formula; symmetry; case; method; remark; result
gadolinium-doped HfO2 in the polar Pca2_1 phase, Gd on 6.25% of cation sites with compensating V_O on 1.56% of O sites; -; (001) film at 0% biaxial strain, one quasi-random Hf30Gd2O63 cell, uniform polarization reversal with the polar and spacer layers swapping roles; HSE06 on r2SCAN+rVV10 geometries; 4f levels left out; calculated energy gap (at the transition state) 4.91 eV
In_4 cluster on monolayer MoSe2; -; unreacted with the surface; rev-vdW-DF2; the same calculation in r2SCAN+rVV10 missed its lab check; heaped or upright minus flat-lying energy difference 0.64 eV
AlSc; Pm-3m; La-for-Sc substitution, rich limits set by the pure elements or spontaneous vacancies, ignoring other compounds; optB86b-vdW on r2SCAN geometries; "not checked against measurements; may not be converged with the cell's size"; "solution energy of La under Sc-rich conditions, relative to bulk La 0.86 eV; solution energy of La under Al-rich conditions, relative to bulk La -0.09 eV"
C on Si's site with added H near the interface of pseudomorphic Si0.75Ge0.25 on Si(001); -; 3.4 Å into the Si0.75Ge0.25 from interface 1; HSE06 hybrid DFT; one site in one model; net spin moment, q = +1 0.00 μ_B